Relaxed structures from a DFT study of interstitial N at the 1/2⟨110⟩ 60° dislocation in Au (Fm-3m)

They can include metastable forms and reference structures, such as a clean host or a free molecule. Learned potentials proposed many of the starting structures, and made any amorphous part.

The defect in the dipole's cell (Au630N), relaxed in PBEsol with the first 423 atoms held:
631
Lattice="43.9403 0 -0.7218 1.2405 28.2963 0.7132 0 0 8.6613" pbc="T T T"
Au 20.598 1.246 -0.286
Au 22.343 3.484 -0.265
Au 42.462 10.467 -0.264
Au 44.093 12.923 -0.321
Au 37.706 3.279 -0.156
Au 34.266 5.583 -0.192
Au 24.117 5.735 -0.234
Au 30.933 7.942 -0.177
Au 25.957 8.037 -0.189
Au 40.888 8.031 -0.162
Au 37.557 10.347 -0.157
Au 39.202 12.779 -0.186
Au 40.848 15.215 -0.201
Au 42.473 17.647 -0.219
Au 41.219 1.049 -0.068
Au 39.33 5.637 -0.109
Au 35.922 7.942 -0.146
Au 32.637 10.303 -0.128
Au 27.719 10.375 -0.126
Au 42.842 3.41 -0.025
Au 24.541 12.894 -0.036
Au 21.354 15.452 0.074
Au 19.93 20.302 0.224
Au 3.418 10.666 0.269
Au 1.867 8.208 0.388
Au 1.799 15.387 0.369
Au 20.11 27.293 0.397
Au 0.494 5.775 0.713
Au 44.384 24.811 0.692
Au 2.457 1.239 0.805
Au 4.097 3.591 0.917
Au 7.662 1.351 1.085
Au 18.012 1.334 1.193
Au 12.848 1.4 1.218
Au 19.751 3.582 1.217
Au 26.666 5.664 1.198
Au 21.545 5.822 1.233
Au 5.761 5.899 1.224
Au 43.357 8.107 1.224
Au 40.011 10.398 1.245
Au 41.647 12.837 1.196
Au 43.294 15.285 1.17
Au 9.334 3.659 1.262
Au 14.542 3.7 1.284
Au 36.798 5.597 1.295
Au 16.305 5.97 1.303
Au 33.429 7.931 1.283
Au 28.44 7.978 1.257
Au 38.409 7.977 1.301
Au 23.492 8.119 1.263
Au 18.646 8.322 1.307
Au 30.175 10.324 1.317
Au 35.1 10.313 1.308
Au 25.274 10.454 1.323
Au 43.805 1.14 1.448
Au 40.27 3.332 1.357
Au 41.872 5.698 1.374
Au 11.007 5.981 1.366
Au 9.122 8.33 1.445
Au 13.89 8.419 1.369
Au 20.42 10.669 1.357
Au 15.572 10.831 1.417
Au 22.11 13.006 1.426
Au 10.721 10.801 1.496
Au 12.356 13.234 1.533
Au 17.24 13.196 1.471
Au 18.917 15.545 1.533
Au 4.005 22.616 1.545
Au 2.067 27.171 1.468
Au 5.866 10.718 1.619
Au 7.485 13.149 1.627
Au 9.132 15.587 1.625
Au 14.023 15.634 1.564
Au 20.619 17.889 1.6
Au 10.79 18.008 1.618
Au 15.715 18.008 1.606
Au 7.477 20.34 1.625
Au 12.456 20.394 1.639
Au 9.081 22.722 1.625
Au 5.604 24.982 1.56
Au 7.237 27.334 1.633
Au 4.296 8.295 1.67
Au 4.246 15.476 1.737
Au 5.88 17.917 1.686
Au 2.531 20.204 1.712
Au 17.445 20.357 1.665
Au 14.144 22.739 1.703
Au 19.211 22.674 1.725
Au 10.732 25.063 1.705
Au 0.971 10.565 1.813
Au 2.598 13.026 1.765
Au 0.98 17.745 1.847
Au 15.841 25.058 1.786
Au 12.407 27.382 1.825
Au 17.54 27.356 1.858
Au 43.414 27.073 2.108
Au 1.488 3.501 2.22
Au 3.093 5.848 2.314
Au 5.052 1.319 2.366
Au 20.598 1.246 2.601
Au 10.262 1.38 2.627
Au 22.343 3.484 2.622
Au 6.723 3.623 2.591
Au 42.462 10.467 2.623
Au 44.093 12.923 2.566
Au 44.024 20.101 2.555
Au 15.429 1.388 2.66
Au 37.706 3.279 2.731
Au 11.938 3.695 2.737
Au 17.148 3.66 2.698
Au 34.266 5.583 2.695
Au 24.117 5.735 2.653
Au 18.942 5.908 2.709
Au 30.933 7.942 2.711
Au 35.922 7.942 2.741
Au 25.957 8.037 2.698
Au 40.888 8.031 2.725
Au 21.054 8.219 2.725
Au 37.557 10.347 2.73
Au 39.202 12.779 2.701
Au 40.848 15.215 2.687
Au 42.473 17.647 2.668
Au 41.219 1.049 2.819
Au 39.33 5.637 2.779
Au 8.383 5.939 2.796
Au 13.651 5.997 2.784
Au 11.514 8.386 2.846
Au 16.263 8.397 2.781
Au 32.637 10.303 2.759
Au 27.719 10.375 2.761
Au 22.843 10.556 2.78
Au 17.998 10.77 2.828
Au 42.842 3.41 2.863
Au 13.146 10.839 2.897
Au 24.541 12.894 2.851
Au 19.678 13.114 2.891
Au 14.798 13.238 2.943
Au 1.439 22.538 2.922
Au 3.031 24.902 2.941
Au 6.713 8.3 2.967
Au 8.297 10.752 2.992
Au 9.92 13.196 3.019
Au 21.354 15.452 2.961
Au 11.576 15.624 3.033
Au 16.472 15.608 2.99
Au 18.173 17.963 3.049
Au 6.548 22.679 3.028
Au 4.653 27.264 2.984
Au 5.044 13.1 3.134
Au 6.69 15.538 3.118
Au 8.333 17.971 3.086
Au 13.252 18.023 3.052
Au 4.998 20.283 3.091
Au 19.93 20.302 3.111
Au 9.963 20.378 3.069
Au 14.952 20.387 3.098
Au 11.613 22.74 3.112
Au 8.168 25.039 3.072
Au 3.418 10.666 3.156
Au 3.428 17.845 3.199
Au 16.676 22.719 3.165
Au 18.393 25.019 3.232
Au 13.289 25.069 3.204
Au 9.827 27.364 3.191
Au 1.867 8.208 3.275
Au 1.799 15.387 3.256
Au 20.11 27.293 3.284
Au 14.975 27.384 3.3
Au 0.494 5.775 3.6
Au 44.384 24.811 3.579
Au 2.457 1.239 3.692
Au 4.097 3.591 3.804
Au 7.662 1.351 3.972
Au 18.012 1.334 4.08
Au 12.848 1.4 4.105
Au 19.751 3.582 4.104
Au 9.334 3.659 4.149
Au 26.666 5.664 4.085
Au 21.545 5.822 4.12
Au 5.761 5.899 4.111
Au 28.44 7.978 4.144
Au 43.357 8.107 4.111
Au 40.011 10.398 4.132
Au 41.647 12.837 4.083
Au 43.294 15.285 4.057
Au 40.27 3.332 4.244
Au 14.542 3.7 4.171
Au 36.798 5.597 4.182
Au 16.305 5.97 4.191
Au 33.429 7.931 4.17
Au 38.409 7.977 4.188
Au 23.492 8.119 4.15
Au 18.646 8.322 4.194
Au 30.175 10.324 4.204
Au 35.1 10.313 4.195
Au 25.274 10.454 4.21
Au 20.42 10.669 4.245
Au 43.805 1.14 4.335
Au 41.872 5.698 4.261
Au 11.007 5.981 4.253
Au 9.122 8.33 4.332
Au 13.89 8.419 4.257
Au 15.572 10.831 4.304
Au 22.11 13.006 4.313
Au 10.721 10.801 4.383
Au 12.356 13.234 4.42
Au 17.24 13.196 4.358
Au 18.917 15.545 4.42
Au 4.005 22.616 4.433
Au 5.604 24.982 4.447
Au 2.067 27.171 4.355
Au 5.866 10.718 4.506
Au 7.485 13.149 4.514
Au 9.132 15.587 4.512
Au 14.023 15.634 4.451
Au 20.619 17.889 4.487
Au 10.79 18.008 4.505
Au 15.715 18.008 4.493
Au 7.477 20.34 4.512
Au 12.456 20.394 4.526
Au 9.081 22.722 4.512
Au 7.237 27.334 4.52
Au 4.296 8.295 4.557
Au 4.246 15.476 4.624
Au 5.88 17.917 4.573
Au 2.531 20.204 4.599
Au 17.445 20.357 4.552
Au 14.144 22.739 4.59
Au 19.211 22.674 4.612
Au 10.732 25.063 4.592
Au 0.971 10.565 4.7
Au 2.598 13.026 4.652
Au 0.98 17.745 4.734
Au 15.841 25.058 4.673
Au 12.407 27.382 4.712
Au 17.54 27.356 4.746
Au 43.414 27.073 4.996
Au 1.488 3.501 5.107
Au 3.093 5.848 5.201
Au 5.052 1.319 5.253
Au 44.024 20.101 5.442
Au 20.598 1.246 5.488
Au 10.262 1.38 5.514
Au 15.429 1.388 5.547
Au 22.343 3.484 5.51
Au 6.723 3.623 5.478
Au 24.117 5.735 5.54
Au 42.462 10.467 5.51
Au 44.093 12.923 5.453
Au 37.706 3.279 5.618
Au 11.938 3.695 5.624
Au 17.148 3.66 5.586
Au 34.266 5.583 5.582
Au 18.942 5.908 5.596
Au 30.933 7.942 5.598
Au 35.922 7.942 5.628
Au 25.957 8.037 5.586
Au 40.888 8.031 5.612
Au 21.054 8.219 5.612
Au 32.637 10.303 5.647
Au 37.557 10.347 5.617
Au 27.719 10.375 5.648
Au 39.202 12.779 5.588
Au 40.848 15.215 5.574
Au 42.473 17.647 5.555
Au 41.219 1.049 5.706
Au 39.33 5.637 5.666
Au 8.383 5.94 5.683
Au 13.651 5.997 5.671
Au 11.514 8.386 5.733
Au 16.263 8.397 5.668
Au 22.843 10.556 5.667
Au 17.998 10.77 5.715
Au 24.541 12.894 5.738
Au 42.842 3.41 5.75
Au 13.145 10.839 5.784
Au 19.678 13.114 5.778
Au 14.798 13.238 5.83
Au 21.354 15.452 5.848
Au 1.439 22.538 5.809
Au 3.031 24.902 5.828
Au 6.713 8.3 5.855
Au 8.297 10.752 5.879
Au 9.92 13.196 5.906
Au 11.576 15.624 5.92
Au 16.472 15.608 5.877
Au 13.252 18.023 5.939
Au 18.173 17.963 5.936
Au 6.548 22.679 5.916
Au 4.653 27.264 5.871
Au 3.418 10.666 6.043
Au 5.044 13.1 6.021
Au 6.69 15.538 6.005
Au 8.333 17.971 5.973
Au 4.998 20.283 5.978
Au 19.93 20.302 5.998
Au 9.963 20.378 5.956
Au 14.952 20.387 5.985
Au 11.613 22.74 5.999
Au 8.168 25.039 5.959
Au 1.799 15.387 6.143
Au 3.428 17.845 6.086
Au 16.676 22.719 6.052
Au 18.393 25.019 6.119
Au 13.289 25.069 6.091
Au 9.827 27.364 6.078
Au 1.867 8.208 6.162
Au 20.11 27.293 6.171
Au 14.975 27.384 6.187
Au 0.494 5.775 6.487
Au 44.384 24.811 6.466
Au 2.457 1.239 6.579
Au 4.097 3.591 6.692
Au 7.662 1.351 6.859
Au 43.294 15.285 6.944
Au 18.012 1.334 6.968
Au 12.848 1.4 6.992
Au 19.751 3.582 6.991
Au 9.334 3.659 7.037
Au 26.666 5.664 6.973
Au 21.545 5.822 7.007
Au 5.761 5.899 6.998
Au 28.44 7.978 7.031
Au 23.492 8.119 7.038
Au 43.357 8.107 6.999
Au 40.011 10.398 7.019
Au 41.647 12.837 6.971
Au 40.27 3.332 7.131
Au 14.542 3.7 7.058
Au 36.798 5.597 7.069
Au 41.872 5.698 7.149
Au 11.007 5.981 7.14
Au 16.305 5.97 7.078
Au 33.429 7.931 7.057
Au 38.409 7.977 7.075
Au 18.646 8.322 7.081
Au 13.89 8.419 7.144
Au 30.175 10.324 7.091
Au 35.1 10.313 7.083
Au 25.274 10.454 7.098
Au 20.42 10.669 7.131
Au 43.805 1.14 7.223
Au 9.122 8.33 7.219
Au 15.572 10.831 7.191
Au 22.11 13.006 7.2
Au 17.24 13.196 7.245
Au 2.067 27.171 7.242
Au 10.721 10.801 7.27
Au 12.356 13.234 7.307
Au 18.917 15.545 7.307
Au 14.023 15.634 7.338
Au 4.005 22.616 7.32
Au 5.604 24.982 7.334
Au 4.296 8.295 7.444
Au 5.866 10.718 7.393
Au 7.485 13.149 7.402
Au 9.132 15.587 7.399
Au 20.619 17.889 7.374
Au 10.79 18.008 7.392
Au 15.715 18.008 7.38
Au 7.477 20.34 7.399
Au 12.456 20.394 7.413
Au 17.445 20.357 7.439
Au 9.081 22.722 7.399
Au 7.237 27.334 7.407
Au 2.598 13.026 7.539
Au 4.246 15.476 7.511
Au 5.88 17.917 7.461
Au 2.531 20.204 7.486
Au 14.144 22.739 7.477
Au 19.211 22.674 7.499
Au 10.732 25.063 7.479
Au 0.971 10.565 7.586
Au 0.98 17.745 7.621
Au 15.841 25.058 7.56
Au 12.407 27.382 7.599
Au 17.54 27.356 7.633
Au 43.414 27.073 7.883
Au 1.488 3.502 7.994
Au 5.052 1.319 8.14
Au 3.093 5.848 8.088
Au 44.024 20.101 8.33
Au 10.262 1.38 8.401
Au 15.429 1.388 8.434
Au 6.723 3.623 8.365
Au 11.938 3.695 8.511
Au 17.148 3.66 8.472
Au 18.942 5.908 8.483
Au 21.054 8.219 8.499
Au 8.383 5.939 8.569
Au 13.651 5.997 8.558
Au 11.514 8.386 8.62
Au 16.263 8.397 8.555
Au 22.843 10.556 8.554
Au 17.998 10.77 8.602
Au 6.713 8.3 8.741
Au 13.146 10.839 8.671
Au 19.678 13.114 8.665
Au 14.798 13.238 8.717
Au 1.439 22.538 8.695
Au 3.031 24.902 8.715
Au 8.297 10.752 8.766
Au 9.92 13.196 8.793
Au 11.576 15.624 8.807
Au 16.472 15.608 8.764
Au 13.252 18.023 8.826
Au 18.173 17.963 8.823
Au 9.963 20.378 8.843
Au 6.548 22.679 8.802
Au 8.168 25.039 8.846
Au 4.653 27.264 8.757
Au 5.044 13.1 8.908
Au 6.69 15.538 8.892
Au 8.333 17.971 8.86
Au 4.998 20.283 8.865
Au 14.952 20.387 8.872
Au 11.613 22.74 8.886
Au 16.676 22.719 8.939
Au 3.428 17.845 8.973
Au 18.393 25.019 9.006
Au 13.289 25.069 8.977
Au 9.827 27.364 8.965
Au 14.975 27.384 9.074
Au 30.901 0.947 -0.358
Au 25.766 1.054 -0.358
Au 36.048 0.968 -0.261
Au 27.487 3.319 -0.303
Au 32.589 3.257 -0.273
Au 29.204 5.615 -0.239
Au 29.418 12.721 -0.066
Au 34.319 12.691 -0.106
Au 35.977 15.12 -0.094
Au 37.605 17.559 -0.068
Au 31.094 15.076 -0.019
Au 26.213 15.226 0.032
Au 32.763 17.45 0.024
Au 39.194 20.007 -0.048
Au 27.893 17.558 0.093
Au 23.052 17.786 0.142
Au 29.636 19.898 0.147
Au 34.397 19.925 0.067
Au 37.573 22.384 0.142
Au 24.826 20.12 0.197
Au 26.791 22.436 0.244
Au 28.687 24.679 0.232
Au 34.004 24.672 0.211
Au 32.592 22.277 0.294
Au 21.737 22.608 0.273
Au 39.176 24.713 0.347
Au 23.514 24.874 0.308
Au 30.435 26.957 0.287
Au 35.629 26.967 0.319
Au 25.268 27.113 0.326
Au 42.781 22.471 0.574
Au 40.824 27.012 0.55
Au 33.458 0.936 1.114
Au 28.334 0.977 1.076
Au 23.184 1.152 1.117
Au 30.037 3.272 1.147
Au 35.14 3.26 1.22
Au 24.922 3.393 1.151
Au 31.736 5.588 1.222
Au 38.633 0.991 1.287
Au 36.762 12.73 1.303
Au 38.41 15.163 1.302
Au 40.032 17.595 1.311
Au 41.604 20.021 1.262
Au 31.868 12.685 1.362
Au 26.976 12.794 1.392
Au 33.541 15.07 1.391
Au 35.185 17.51 1.423
Au 28.65 15.135 1.453
Au 23.784 15.34 1.498
Au 30.325 17.475 1.505
Au 32.005 19.838 1.542
Au 36.788 19.977 1.472
Au 25.476 17.676 1.564
Au 27.246 20.023 1.614
Au 29.442 22.347 1.633
Au 35.012 22.338 1.597
Au 31.308 24.593 1.633
Au 22.39 20.219 1.66
Au 40.143 22.421 1.709
Au 24.272 22.526 1.698
Au 36.571 24.683 1.692
Au 26.09 24.783 1.718
Au 33.012 26.903 1.729
Au 27.856 27.012 1.734
Au 20.946 24.958 1.776
Au 22.684 27.211 1.809
Au 38.212 26.982 1.855
Au 41.78 24.735 1.986
Au 30.893 0.933 2.523
Au 25.763 1.055 2.529
Au 36.029 0.952 2.625
Au 27.484 3.322 2.58
Au 32.584 3.253 2.612
Au 29.204 5.617 2.647
Au 29.418 12.723 2.822
Au 34.319 12.691 2.781
Au 35.977 15.115 2.794
Au 37.604 17.558 2.818
Au 39.193 20.008 2.839
Au 31.094 15.076 2.869
Au 26.214 15.229 2.92
Au 32.765 17.442 2.909
Au 27.897 17.57 2.979
Au 23.052 17.787 3.029
Au 29.636 19.926 3.023
Au 34.386 19.919 2.952
Au 32.065 22.283 3.023
Au 37.551 22.381 3.031
Au 24.833 20.125 3.083
Au 26.835 22.438 3.11
Au 33.897 24.572 3.093
Au 28.7 24.677 3.115
Au 21.739 22.609 3.158
Au 39.17 24.708 3.233
Au 23.507 24.878 3.195
Au 30.44 26.925 3.163
Au 35.579 26.921 3.205
Au 25.267 27.115 3.213
Au 40.82 27.009 3.436
Au 42.781 22.47 3.461
Au 33.454 0.935 3.995
Au 28.331 0.987 3.954
Au 23.184 1.151 4.005
Au 30.035 3.277 4.029
Au 24.922 3.393 4.039
Au 35.14 3.258 4.103
Au 31.735 5.59 4.107
Au 41.603 20.02 4.15
Au 38.633 0.989 4.17
Au 31.868 12.685 4.249
Au 36.762 12.729 4.192
Au 38.41 15.163 4.189
Au 40.031 17.594 4.197
Au 26.975 12.795 4.279
Au 28.649 15.137 4.34
Au 33.542 15.066 4.281
Au 35.185 17.508 4.311
Au 23.785 15.341 4.385
Au 30.323 17.476 4.389
Au 25.477 17.677 4.449
Au 32.01 19.833 4.426
Au 36.786 19.976 4.357
Au 34.978 22.327 4.418
Au 27.246 20.024 4.499
Au 22.389 20.219 4.543
Au 29.445 22.345 4.498
Au 31.307 24.585 4.543
Au 40.143 22.419 4.591
Au 24.263 22.526 4.578
Au 36.561 24.67 4.57
Au 26.091 24.784 4.596
Au 33.004 26.904 4.608
Au 27.857 27.013 4.618
Au 20.946 24.957 4.665
Au 38.209 26.977 4.736
Au 22.684 27.211 4.698
Au 41.784 24.735 4.872
Au 30.898 0.957 5.406
Au 25.767 1.053 5.417
Au 36.046 0.963 5.509
Au 27.485 3.322 5.469
Au 32.587 3.261 5.497
Au 29.204 5.616 5.535
Au 29.418 12.722 5.708
Au 34.319 12.689 5.67
Au 35.977 15.118 5.683
Au 37.604 17.559 5.705
Au 39.193 20.005 5.725
Au 31.094 15.076 5.757
Au 26.213 15.226 5.807
Au 32.764 17.446 5.794
Au 34.394 19.921 5.844
Au 32.54 22.266 5.76
Au 27.892 17.561 5.865
Au 23.051 17.786 5.915
Au 29.64 19.904 5.896
Au 37.57 22.382 5.912
Au 24.823 20.12 5.968
Au 26.776 22.432 5.973
Au 21.735 22.607 6.047
Au 28.687 24.681 5.997
Au 33.984 24.658 5.986
Au 30.433 26.97 6.033
Au 39.179 24.71 6.117
Au 23.513 24.874 6.081
Au 35.618 26.958 6.091
Au 25.27 27.113 6.1
Au 42.78 22.47 6.346
Au 40.827 27.01 6.322
Au 28.335 0.987 6.848
Au 33.47 0.956 6.883
Au 23.185 1.151 6.892
Au 30.039 3.276 6.92
Au 24.923 3.393 6.925
Au 35.146 3.266 6.992
Au 31.736 5.589 6.997
Au 41.603 20.019 7.036
Au 38.641 0.994 7.059
Au 31.869 12.685 7.136
Au 36.762 12.73 7.078
Au 38.41 15.165 7.076
Au 40.031 17.594 7.085
Au 26.976 12.795 7.166
Au 28.652 15.136 7.227
Au 33.541 15.072 7.167
Au 35.183 17.517 7.199
Au 36.791 19.979 7.244
Au 23.785 15.341 7.272
Au 30.322 17.48 7.277
Au 25.475 17.678 7.337
Au 32.012 19.833 7.318
Au 35.035 22.351 7.329
Au 27.24 20.008 7.385
Au 22.387 20.217 7.433
Au 29.181 22.277 7.397
N 31.256 22.633 7.388
Au 31.325 24.726 7.419
Au 40.152 22.42 7.482
Au 24.262 22.523 7.471
Au 36.595 24.689 7.459
Au 26.09 24.778 7.486
Au 27.859 27.011 7.508
Au 33.032 26.959 7.496
Au 20.949 24.957 7.551
Au 38.23 26.988 7.625
Au 22.686 27.21 7.584
Au 41.782 24.736 7.76
